{"compound": "Sc2S2Se", "space_group": "I-4m2", "system": "1.5 GPa", "method": "DFT-LDA", "a-axis length [Å]": 3.744, "c-axis length [Å]": 15.95, "mass per unit volume [g/cm^3]": 3.461, "mean nearest-neighbor separation [Å]": 2.462, "shortest center-to-vertex distance in the Se coordination polyhedron [Å]": 2.647, "maximum first-shell Se–neighbour separation r_max [Å]": 2.647}
{"compound": "TiV2NbO8", "space_group": "Pm", "method": "GGA-PBEsol", "DOS within ~0.4 eV of E_F [states/eV per atom]": 0.321, "spin polarization ratio near the Fermi energy [%]": 46.18, "maximum spin magnetic moment on a single atom [μ_B]": 0.923}
{"compound": "Ga2AlAs3", "space_group": "P6_3mc", "method": "optB88-vdW", "enthalpy of formation [eV atom⁻¹]": -0.43}
{"compound": "Ba2TiTaO6", "space_group": "P4/mmm", "system": "+0.5% biaxial strain in the (001) plane", "method": "GGA-PBEsol", "(001) out-of-plane strain [%]": -0.314}
{"compound": "rock-salt EuS", "system": "+1.6% axial strain along [111] at fixed cross-section", "method": "TPSS", "remark": "doubtful", "DOS within ~0.2 eV of E_F [states/eV per atom]": 0.814, "spin polarization ratio near the Fermi energy [%]": 83.77}
{"compound": "TlAlSb2", "space_group": "P-4m2", "method": "vdW-DF-cx", "average volume per atom [A^3/atom]": 33.6}
{"compound": "WMo2N3", "space_group": "P6_3/mmc", "method": "r²SCAN", "DOS within ~0.4 eV of E_F [states/eV per atom]": 0.448}
{"compound": "Pb2NbTiO6", "space_group": "P4/mmm", "method": "DFT-LDA", "theoretical bandgap energy [eV]": 0.00}
{"compound": "Sr2HfTaO6", "space_group": "P4/mmm", "method": "LAK", "DOS within ~0.2 eV of E_F [states/eV per atom]": 0.219}
{"compound": "In2GaAlO6", "space_group": "P-6m2", "system": "-0.75% biaxial strain in the (0001) plane", "method": "PBE0@PBE", "theoretical bandgap energy [eV]": 3.95}
{"compound": "Sc2Ge3Te6", "space_group": "R3m", "method": "DFT-LDA", "enthalpy of formation [eV atom⁻¹]": -0.60}
{"compound": "SrNbO2S", "space_group": "P4/mmm", "method": "DFT-LDA", "elastic modulus C33 [GPa]": 243.2, "elastic modulus C44 [GPa]": 28.59, "Poisson's ratio ν_H in the Hill approximation": 0.305, "polycrystalline longitudinal sound velocity [km/s]": 6.770, "shear sound speed (polycrystalline) [km/s]": 3.587, "θ_D from the mean sound velocity [K]": 477.6}
{"compound": "NaCl-type InAs", "method": "DFT-LDA", "DOS within ~0.2 eV of E_F [states/eV per atom]": 0.614, "⟨v_F⟩ [10⁵ m/s]": 8.276}
{"compound": "ScSbSeTe2", "system": "isolated sheet, biaxial in-plane strain ε = -1.2%", "method": "PET-OMAD-S (machine-learned potential)", "elastic strain energy [meV per atom]": 1.779, "average in-plane stress (tensile positive) [N/m]": -0.847}
{"compound": "SnO", "space_group": "Cmc2_1", "method": "r²SCAN+rVV10", "hole conductivity effective mass (directional harmonic mean) [m₀]": 0.826}
{"compound": "YGaAlN3", "space_group": "Cm", "system": "+3% uniaxial strain along [100]", "method": "GGA-PBE", "remark": "without LO-TO splitting", "highest phonon wavenumber at q = 0 (without LO–TO splitting) [1/cm]": 672}
{"compound": "ordered Ge0.125Si0.875", "space_group": "C2/m", "method": "HSE06@PBE", "theoretical smallest direct gap [eV]": 1.188}
{"compound": "CrTiHfN3", "space_group": "P3m1", "method": "GGA-PBEsol", "DOS within ~0.4 eV of E_F [states/eV per atom]": 0.325, "maximum spin magnetic moment on a single atom [μ_B]": 1.891}
{"compound": "Mg2SnSiO6", "space_group": "R3", "system": "under biaxial strain of -1.5% in the (0001) plane", "method": "SevenNet-0 (machine-learned potential)", "average volume per atom [A^3/atom]": 10.2}
{"compound": "In5AlN6", "space_group": "P3m1", "system": "under biaxial strain of +1.5% in the (0001) plane", "method": "PBEsol+D3", "average volume per atom [A^3/atom]": 15.1}
{"compound": "WVS4", "space_group": "P-6m2", "method": "DFT-LDA", "magnetization M [μB per atom]": 0.00}
{"compound": "spinel CdIn2O4", "space_group": "Fd-3m", "system": "under biaxial strain of +0.8% in the (001) plane", "method": "AM05", "electron effective mass m* [m₀]": 0.14}
{"compound": "Sr2HfFeO6", "space_group": "Fm-3m", "system": "AFM, alternating (111) planes", "method": "GGA-PBE", "magnetization M [μB per atom]": 0.00}
{"compound": "CdZnIn4O8", "space_group": "F-43m", "system": "20 GPa", "method": "HSE06@PBE", "theoretical bandgap energy [eV]": 3.09}